Within DFT (r2SCAN), Mg4Cu4InSn3 (P-43m) is found to have a net moment of 0.00 μB/atom.
Within r2SCAN+rVV10 with the gap of HSE06, with independent particles, Bi12 Ir15 Pt1 S15 Sb5 (R3) is found to have a film's extinction coefficient k at 248 nm of 2.60 and a film's refractive index n at 248 nm of 2.96.